With r2SCAN with spin–orbit coupling, we obtain for electrons in AgAlTe2 (space group I-42d) a Seebeck coefficient α for a doping density of 1e+18/cm³ at 600 K of -339 μV K⁻¹, a Seebeck coefficient α for a doping density of 1e+19/cm³ at 600 K of -160 μV K⁻¹ and a Seebeck coefficient α for a doping density of 1e+20/cm³ at 600 K of -79 μV K⁻¹.

With r2SCAN with spin–orbit coupling, we obtain for hole transport in Rb$_{2}$Pt(CN)$_{4}$ (space group Imma, no. 74) a maximum PF/τ at 300 K of 17 ×10¹⁰ W/(m K² s), a maximum PF/τ at 600 K of 22 ×10¹⁰ W/(m K² s) and a maximum PF/τ at 900 K of 25 ×10¹⁰ W/(m K² s).

Calculations on SrCuBi (space group P6$_{3}$/mmc, no. 194) with r2SCAN with spin–orbit coupling (remark: The undoped crystal's own electrons and holes change the coefficient by 10 μV/K or more up to 10¹⁹ per cm³ at 300 K, up to 10²⁰ at 600 K and up to 10²⁰ at 900 K, and the second set's often at heavier doping and lower temperature too. Those values, of which some even have their sign reversed, hang on the overlap, and on giving electrons and holes the same relaxation time. r2SCAN can close a real gap) yield a thermopower of the undoped material at 300 K assuming DOS-proportional scattering of 77 μV K⁻¹, a thermopower of the undoped material at 600 K assuming DOS-proportional scattering of 61 μV K⁻¹ and a thermopower of the undoped material at 900 K assuming DOS-proportional scattering of 50 μV K⁻¹.

With DFT-r2SCAN, we obtain for NiPtSi$_{2}$ (space group P2$_{1}$/m, no. 11) a plasma frequency of 4.7 eV, an RMS Fermi speed of 0.54 ×10⁶ m/s, a N_↑(E$_{F}$) + N_↓(E$_{F}$) of 0.40 per eV per atom, an electron–phonon coupling constant λ of 0.43, a transport electron-phonon coupling constant of 0.48 and a phonon energy at 50% of the integrated transport EPC strength λ$_{tr}$ of 17 meV.